First-principles data

Formula; Symmetry; System; Theory; Calculated E_g [eV]
Al1 As1 Ga2 P2; I-4m2; -; PBEsol; 1.34
Al1 As1 In1 P1; Pmm2; -1.5% biaxial strain in (001), no Poisson relaxation; RPBE; 1.00